DFT results

An ordered monolayer of the phosphonic acid C4H11O3P (R-PO(OH)2 → RPO3* + H2, R = butyl) on bare Au(111) (4.58 molecules per nm², 1 per cell) was studied in BEEF-vdW on rev-vdW-DF2 geometries (remark: not checked against measurements; without the herringbone reconstruction), where its ΔE_rxn per molecule (vs uncoated surface + gas, negative if favourable) equals 1.56 eV and its work function Φ of the uncoated substrate equals 5.34 eV.
An ordered monolayer of the phosphonic acid C10H6F17O3P (R-PO(OH)2 → RPO3H* + H*, R = 1H,1H,2H,2H-perfluorodecyl, H* on a surface anion) on bare SnO2(110) in the rutile structure (2.33 molecules per nm², 1 per cell) was studied in rev-vdW-DF2 (remark: not checked against measurements; sensitive to the slab's thickness; protons moved, so the layer isn't quite the equation's product), where its ΔE_rxn per molecule (vs uncoated surface + gas, negative if favourable) equals -4.36 eV and its reaction energy per unit area relative to the uncoated surface and gas-phase molecules (negative = favorable) equals -10.2 eV/nm².
Within r²SCAN+rVV10 on rev-vdW-DF2 geometries, an ordered monolayer of the carboxylic acid C13H23F3O2 (R-COOH → RCOO* + ½ H2, R = 12,12,12-trifluorododecyl) on clean Ir(111) single-crystal surface (3.14 molecules per nm², 1 per cell) (remark: not checked against measurements; a thicker slab probably binds a little more strongly) is found to have a ΔE_rxn per molecule (vs uncoated surface + gas, negative if favourable) of -1.90 eV.
Within optB88-vdW on rev-vdW-DF2 geometries, an ordered monolayer of the phosphonic acid C4H11O3P (R-PO(OH)2 → RPO3H* + ½ H2, R = butyl) on bare θ-TaN(0001), ending in Ta (4.48 molecules per nm², 1 per cell) (remark: not checked against measurements; the uncoated surface has a lower, rebuilt form) is found to have a ΔE_rxn per molecule (vs uncoated surface + gas, negative if favourable) of -3.61 eV.
Within rev-vdW-DF2, an ordered monolayer of the alkyne C20H38 (R-C≡CH → RCC* + ½ H2, R = octadecyl) on clean Ag(111) single-crystal surface (5.56 molecules per nm², 2 per cell) (remark: not checked against measurements) is found to have a ΔE_rxn per molecule (vs uncoated surface + gas, negative if favourable) of -1.54 eV, a reaction energy per unit area relative to the uncoated surface and gas-phase molecules (negative = favorable) of -8.6 eV/nm² and a work function Φ of the uncoated substrate of 4.77 eV.
Within optB88-vdW on rev-vdW-DF2 geometries, an ordered monolayer of the carboxylic acid C13H10O2 (R-COOH → RCOO* + H*, R = biphenyl-4-yl, H* on a surface anion) on bare wurtzite ZnO(10-10) (2.39 molecules per nm², 2 per cell) (remark: not checked against measurements) is found to have a ΔE_rxn per molecule (vs uncoated surface + gas, negative if favourable) of -3.30 eV.
An ordered monolayer of the carboxylic acid C7HF5O2 (R-COOH → RCOO* + H*, R = pentafluorophenyl, H* on a surface anion) on bare TiO2(110) in the rutile structure (2.09 molecules per nm², 2 per cell) was studied in BEEF-vdW on rev-vdW-DF2 geometries (remark: not checked against measurements; sensitive to the slab's thickness), where its ΔE_rxn per molecule (vs uncoated surface + gas, negative if favourable) equals -1.64 eV.
Within r²SCAN+rVV10 on rev-vdW-DF2 geometries, an ordered monolayer of the thiol C6H5F9S (R-SH → RS* + ½ H2, R = 1H,1H,2H,2H-perfluorohexyl) on clean Rh(111) single-crystal surface (2.3 molecules per nm², 1 per cell) (remark: not checked against measurements) is found to have a ΔE_rxn per molecule (vs uncoated surface + gas, negative if favourable) of -2.58 eV and a work function Φ of the uncoated substrate of 5.25 eV.
An ordered monolayer of the phosphonic acid C18H39O3P (R-PO(OH)2 → RPO3H* + H*, R = octadecyl, H* on a surface anion) on uncoated beta-Ga2O3(010) (2.91 molecules per nm², 2 per cell) was studied in rev-vdW-DF2 (remark: not checked against measurements; the uncoated surface has a lower, rebuilt form; protons moved, so the layer isn't quite the equation's product; includes a rearrangement of the surface), where its ΔE_rxn per molecule (vs uncoated surface + gas, negative if favourable) equals -5.13 eV and its reaction energy per unit area relative to the uncoated surface and gas-phase molecules (negative = favorable) equals -14.9 eV/nm².
An ordered monolayer of the aminosilane C16H37NSi (O-H* + R-SiMe2(NMe2) → O-SiMe2R* + HNMe2, R = dodecyl) on α-quartz SiO2(10-10) with 7.6 vicinal silanols per nm² (2.55 molecules per nm², 2 per cell) was studied in optB88-vdW on rev-vdW-DF2 geometries (remark: not checked against measurements), where its ΔE_rxn per molecule (vs uncoated surface + gas, negative if favourable) equals -1.94 eV.
An ordered monolayer of the carboxylic acid C9H18O2 (R-COOH → RCOO* + ½ H2, R = octyl) on bare CoSi2(111), ending in a Si-Co-Si trilayer (3.28 molecules per nm², 2 per cell) was studied in optB88-vdW on rev-vdW-DF2 geometries (remark: not checked against measurements), where its ΔE_rxn per molecule (vs uncoated surface + gas, negative if favourable) equals -1.82 eV.
Within r²SCAN+rVV10 on rev-vdW-DF2 geometries, an ordered monolayer of the phosphonic acid C11H23O3P (R-PO(OH)2 → RPO3H* + H*, R = undec-10-enyl, H* on a surface anion) on unmodified WO3(001) in the monoclinic phase (3.69 molecules per nm², 2 per cell) (remark: not checked against measurements; protons moved, so the layer isn't quite the equation's product) is found to have a ΔE_rxn per molecule (vs uncoated surface + gas, negative if favourable) of -2.82 eV.
Within optB88-vdW on rev-vdW-DF2 geometries, an ordered monolayer of the carboxylic acid C12H24O2 (R-COOH → RCOO* + ½ H2, R = undecyl) on clean Ta(110) single-crystal surface (4.35 molecules per nm², 1 per cell) (remark: not checked against measurements; a carboxylate has bent over, and binds through its carbon too) is found to have a ΔE_rxn per molecule (vs uncoated surface + gas, negative if favourable) of -4.52 eV.
An ordered monolayer of the phosphonic acid C6H7O3P (R-PO(OH)2 → RPO3H* + H*, R = phenyl, H* on a surface anion) on bare (10-10)-oriented AlN surface (4.32 molecules per nm², 2 per cell) was studied in r²SCAN+rVV10 on rev-vdW-DF2 geometries (remark: not checked against measurements; protons moved, so the layer isn't quite the equation's product; the molecules pull a cation off the surface, and may etch it), where its ΔE_rxn per molecule (vs uncoated surface + gas, negative if favourable) equals -6.26 eV.
Within rev-vdW-DF2, an ordered monolayer of the alcohol C8H18O (R-OH → RO* + ½ H2, R = octyl) on clean Mo(110) single-crystal surface (4.77 molecules per nm², 1 per cell) (remark: not checked against measurements) is found to have a ΔE_rxn per molecule (vs uncoated surface + gas, negative if favourable) of -2.23 eV, a reaction energy per unit area relative to the uncoated surface and gas-phase molecules (negative = favorable) of -10.7 eV/nm² and a work function Φ of the uncoated substrate of 4.83 eV.
An ordered monolayer of the thiol C6H5F9S (R-SH → RS* + H*, R = 1H,1H,2H,2H-perfluorohexyl, H* on a surface anion) on bare (10-10)-oriented GaN surface (2.03 molecules per nm², 1 per cell) was studied in rev-vdW-DF2 (remark: not checked against measurements), where its ΔE_rxn per molecule (vs uncoated surface + gas, negative if favourable) equals -3.17 eV and its reaction energy per unit area relative to the uncoated surface and gas-phase molecules (negative = favorable) equals -6.4 eV/nm².
An ordered monolayer of the carboxylic acid C5H10O2 (R-COOH → RCOO* + ½ H2, R = butyl) on bare Ti(0001) (4.49 molecules per nm², 1 per cell) was studied in BEEF-vdW on rev-vdW-DF2 geometries (remark: not checked against measurements; r2SCAN+rVV10's magnetism here may be an artefact; a carboxylate has bent over, and binds through its carbon too; without spin, though the layer may be magnetic), where its ΔE_rxn per molecule (vs uncoated surface + gas, negative if favourable) equals -4.53 eV.
An ordered monolayer of the thiol C11H22S (R-SH → RS* + ½ H2, R = undec-10-enyl) on clean Co(0001) single-crystal surface (4.76 molecules per nm², 1 per cell) was studied in optB88-vdW on rev-vdW-DF2 geometries (remark: not checked against measurements), where its ΔE_rxn per molecule (vs uncoated surface + gas, negative if favourable) equals -2.82 eV.
An ordered monolayer of the sulfonic acid C12H26O3S (R-SO3H → RSO3* + ½ H2, R = dodecyl) on clean Ni(111) single-crystal surface (4.81 molecules per nm², 1 per cell) was studied in optB88-vdW on rev-vdW-DF2 geometries (remark: not checked against measurements), where its ΔE_rxn per molecule (vs uncoated surface + gas, negative if favourable) equals -2.57 eV.
An ordered monolayer of C6H6O (R-OH → RO* + ½ H2, R = phenyl) on bare Al(111) (4.84 molecules per nm², 2 per cell) was studied in optB88-vdW on rev-vdW-DF2 geometries (remark: not checked against measurements; a thicker slab binds a little more weakly), where its ΔE_rxn per molecule (vs uncoated surface + gas, negative if favourable) equals -1.69 eV.
An ordered monolayer of the amine C18H39N (R-NH2 → RNH2*, R = octadecyl) on clean Pt(111) single-crystal surface (4.28 molecules per nm², 2 per cell) was studied in optB88-vdW on rev-vdW-DF2 geometries (remark: not checked against measurements), where its ΔE_rxn per molecule (vs uncoated surface + gas, negative if favourable) equals -3.07 eV.
An ordered monolayer of the carboxylic acid C12H22O2 (R-COOH → RCOO* + ½ H2, R = undec-10-enyl) on clean W(110) single-crystal surface (4.72 molecules per nm², 1 per cell) was studied in optB88-vdW on rev-vdW-DF2 geometries (remark: not checked against measurements; a carboxylate has bent over, and binds through its carbon too), where its ΔE_rxn per molecule (vs uncoated surface + gas, negative if favourable) equals -3.40 eV.
An ordered monolayer of the thiol C8H18S (R-SH → RS* + ½ H2, R = octyl) on bare (100)-oriented ZrN surface (3.18 molecules per nm², 1 per cell) was studied in optB88-vdW on rev-vdW-DF2 geometries (remark: not checked against measurements), where its ΔE_rxn per molecule (vs uncoated surface + gas, negative if favourable) equals -2.82 eV.
Within BEEF-vdW on rev-vdW-DF2 geometries, an ordered monolayer of the amine C12H27N (R-NH2 → RNH2*, R = dodecyl) on bare (110)-oriented RuAl surface (5.32 molecules per nm², 2 per cell) (remark: not checked against measurements; r2SCAN+rVV10's magnetism here may be an artefact) is found to have a ΔE_rxn per molecule (vs uncoated surface + gas, negative if favourable) of -1.25 eV and a work function Φ of the uncoated substrate of 4.91 eV.
Within rev-vdW-DF2, an ordered monolayer of the carboxylic acid C13H26O2 (R-COOH → RCOO* + ½ H2, R = dodecyl) on bare WC(0001), ending in W (3.9 molecules per nm², 2 per cell) (remark: not checked against measurements; a carboxylate has bent over, and binds through its carbon too) is found to have a ΔE_rxn per molecule (vs uncoated surface + gas, negative if favourable) of -2.88 eV and a reaction energy per unit area relative to the uncoated surface and gas-phase molecules (negative = favorable) of -11.3 eV/nm².
An ordered monolayer of the phosphonic acid C4H11O3P (R-PO(OH)2 → RPO3H* + H*, R = butyl, H* on a surface anion) on bare tetragonal SrTiO3(001), TiO2-ended (4.95 molecules per nm², 3 per cell) was studied in optB88-vdW on rev-vdW-DF2 geometries (remark: not checked against measurements; a proton has passed between the heads, so the equation gives their average form), where its ΔE_rxn per molecule (vs uncoated surface + gas, negative if favourable) equals -2.97 eV.
Within BEEF-vdW on rev-vdW-DF2 geometries, an ordered monolayer of the alkene C8H8 (Si-H* + R-CH=CH2 → Si-CH2CH2R*, R = phenyl) on Si(110), with one H on each top Si atom (3.19 molecules per nm², 2 per cell) (remark: not checked against measurements) is found to have a ΔE_rxn per molecule (vs uncoated surface + gas, negative if favourable) of -1.31 eV.
An ordered monolayer of the carboxylic acid C19H38O2 (R-COOH → RCOO* + H*, R = octadecyl, H* on a surface anion) on bare (110)-oriented RuO2 surface (2.55 molecules per nm², 1 per cell) was studied in optB88-vdW on rev-vdW-DF2 geometries (remark: not checked against measurements; r2SCAN+rVV10's magnetism here may be an artefact; without spin, though the layer may be magnetic), where its ΔE_rxn per molecule (vs uncoated surface + gas, negative if favourable) equals -4.76 eV.
An ordered monolayer of the amine C18H39N (R-NH2 → RNH2*, R = octadecyl) on bare rutile GeO2(110) (4.2 molecules per nm², 3 per cell) was studied in rev-vdW-DF2 (remark: not checked against measurements; sensitive to the slab's thickness; not every molecule is bonded to the surface), where its ΔE_rxn per molecule (vs uncoated surface + gas, negative if favourable) equals -2.82 eV and its reaction energy per unit area relative to the uncoated surface and gas-phase molecules (negative = favorable) equals -11.9 eV/nm².
An ordered monolayer of the phosphonic acid C11H23O3P (R-PO(OH)2 → RPO3H* + ½ H2, R = undec-10-enyl) on clean Cu(100) single-crystal surface (3.94 molecules per nm², 1 per cell) was studied in BEEF-vdW on rev-vdW-DF2 geometries (remark: not checked against measurements), where its ΔE_rxn per molecule (vs uncoated surface + gas, negative if favourable) equals -1.90 eV and its work function Φ of the uncoated substrate equals 4.73 eV.
An ordered monolayer of the aminosilane C12H29NSi (O-H* + R-SiMe2(NMe2) → O-SiMe2R* + HNMe2, R = octyl) on hydroxylated monoclinic ZrO2 (-111) with a bridging OH coverage of 4.5 per nm² (2.25 molecules per nm², 1 per cell) was studied in rev-vdW-DF2 (remark: not checked against measurements; includes a rearrangement of the surface), where its ΔE_rxn per molecule (vs uncoated surface + gas, negative if favourable) equals -1.44 eV and its reaction energy per unit area relative to the uncoated surface and gas-phase molecules (negative = favorable) equals -3.2 eV/nm².
Within r²SCAN+rVV10 on rev-vdW-DF2 geometries, an ordered monolayer of the phosphonic acid C4H11O3P (R-PO(OH)2 → RPO3H* + ½ H2, R = butyl) on bare (100)-oriented TiC surface (4.29 molecules per nm², 2 per cell) (remark: not checked against measurements) is found to have a ΔE_rxn per molecule (vs uncoated surface + gas, negative if favourable) of -2.17 eV and a work function Φ of the uncoated substrate of 4.55 eV.